DFT results

DFT-r2SCAN gives BFN (space group #123) a site magnetic moment (max.) of 3.88 Bohr magnetons and a min(E_non-FM) − E_FM of -137 meV per magnetic atom.
DFT-HSE06 gives boron antimonide (space group #186) a calculated E_g of 1.3 eV.